Simulation summary

We ran DD-RSH-CAM on Cu2TeF6 (P-31m) and found that its computed bandgap is 4.14 eV.
We ran HSE06 on Ga₂AlNAs₂ (Imm2) ([100] axis strained uniaxially by +1.5%) and found that its computed bandgap is 0.48 eV.
When ZrS2 (Fd-3m) is calculated with SCAN, the computed bandgap is 0.79 eV. Measurements on ZrS2 (1T, P-3m1) find a band gap of 1.68 eV.
When BeCdO2 (P-4m2) is calculated with PBEsol+D3(BJ)-ATM, the computed bandgap is 0.95 eV.
We ran HSE06 on YSc2In3N6 (P-3m1) and found that its computed bandgap is 1.73 eV.
When Ba₃Sb₂O₈ (R-3m) (-2.4% isotropic strain within the (0001) plane) is calculated with r2SCAN, the computed bandgap is 3.71 eV.
We ran vdW-DF3-opt1 on NaCu2 (Fd-3m) and found that its computed bandgap is 0.00 eV.
We ran HISS on Lu2Pt2Al (Immm) (on the lattice of Lu2Ni2Al) and found that its computed bandgap is 0.00 eV.
We ran HISS+SOC on GaRh₂CaSi (I4mm) and found that its computed bandgap is 0.00 eV.
We ran r2SCAN0 on YInSc₂N₄ (R3m) and found that its computed bandgap is 2.72 eV.
We ran GW (G₀W₀@r2SCAN) on InB3N4 (Cm) (+1% biaxial strain in the (001) plane) and found that its computed bandgap is 1.87 eV.
When Ga₂In₂As₃Sb (P3m1) ([1-100] axis strained uniaxially by -1.6%) is calculated with PBEsol+D3(BJ), the computed bandgap is 0.00 eV.